{"compound": "sapphire (aluminium oxide)", "system": "v_Al-C_Al associate, charge -1, spin 1/2, about C1 symmetry, nucleus: Al with 6 O at 1.80 to 2.05 Å, 1.94 Å from the atom with the most spin", "method": "r2SCAN on HSE06 geometries", "remark": "the isotropic part lacks core polarization", "isotropic ²⁷Al HFCC [MHz]": -16.7, "²⁷Al anisotropic hyperfine constant b (A∥ = a + 2b) [MHz]": 0.72}
{"compound": "wurtzite aluminium nitride", "space_group": "#186", "system": "point defect C_Al, charge 0, spin 1/2, about Cs symmetry, nucleus: Al with 4 N at 1.87 to 1.94 Å, 2.76 Å from the atom with the most spin, mean of 2 alike", "method": "r2SCAN on HSE06 geometries", "remark": "the isotropic part lacks core polarization", "isotropic ²⁷Al HFCC [MHz]": 17.3, "²⁷Al anisotropic hyperfine constant b (A∥ = a + 2b) [MHz]": 1.56}